With r²SCAN+rVV10, we obtain for one Au atom on free-standing intact monolayer h-BN under 4% biaxial tension (at the relaxed adatom position) an Au Bader charge of -0.12 e, a Hirshfeld magnetic moment of Au of 0.80 μ_B, a total spin magnetic moment of 1 μ_B and a distance of closest approach between Au and N atoms of 2.35 angstrom.